Computed values

crystal, space group, case, theory, remark, result
In2PAs, Pmm2, +1.5% biaxial strain in the (001) plane, GFN1-xTB (tight binding), -, strain energy per atom 2.196 meV atom⁻¹; mean in-plane normal stress in the tension-positive convention 0.868 GPa
PbZn2PSb, P4mm, at 3 GPa, PW91, -, N(E) within ~0.2 eV of E_F 0.414 states/eV per atom
ordered W0.5Mo0.5S2, P-3m1, +0.5% (0001) biaxial strain, GFN1-xTB (tight binding), -, strain energy per atom 0.573 meV atom⁻¹; mean in-plane normal stress in the tension-positive convention 1.047 GPa
Rh2NiCu, Cm, +1.5% uniaxial strain along [100], r2SCAN, -, N(E) within ~0.2 eV of E_F 1.371 states/eV per atom; average Fermi velocity 2.197 10⁵ m/s
ordered CuIn0.5Al0.5O2, P-3m1, -, GW (G₀W₀@PBE), -, theoretical energy band gap 1.73 eV
Co1 Ni2 Pd3 Si3, P3m1, -, r2SCAN, -, N(E) within ~0.2 eV of E_F 0.394 states/eV per atom
Au1 Cu2, P-3m1, -, LDA, doubtful: it includes the strain energy of another functional's geometry, enthalpy of formation 0.11 eV per atom
Ge2 Si2 Ti1 V1, C2, -, r2SCAN, -, N(E) within ~0.2 eV of E_F 0.332 states/eV per atom
Co1 Er2 Ga3, P63/mmc, -, PBE, -, a-axis lattice constant 8.704 angstrom; cell length c 6.934 angstrom
Ge1 O3 Si1, Amm2, -, PBE, -, electron effective mass m* 0.57 mₑ
Cd3 Mg1 O6 Zn2, P31m, -, r2SCAN+D3(BJ)-ATM, -, enthalpy of formation -1.57 eV per atom
Mg4 N4 Zr1, P-43m, -, optB88-vdW, -, theoretical lowest direct bandgap 2.720 eV
Co1 Cr1 Se1 Te1, -, nanosheet, PBE, doubtful, average nearest-neighbor distance ⟨d_NN⟩ 2.430 angstrom; thickness t measured between outermost atomic centres 3.055 angstrom; a-axis lattice constant 3.852 angstrom; cell length b 3.936 angstrom; avg. NN distance at the Cr site (8 neighbors) 2.617 angstrom
ordered Si0.5Sn0.5, Cm, -, MS2, doubtful: it includes the strain energy of another functional's geometry, enthalpy of formation 0.40 eV per atom
ordered PbHf0.5Ti0.5O3, P4mm, +1% (001) biaxial strain, PBE, -, orientationally averaged effective hole mass (harmonic average) 0.581 mₑ; strain energy per atom 1.592 meV atom⁻¹; mean in-plane normal stress in the tension-positive convention 1.950 GPa
Ga4Se3S, -, "sheet, -1% biaxial strain in its plane", PBEsol, -, electron effective mass m* 0.26 mₑ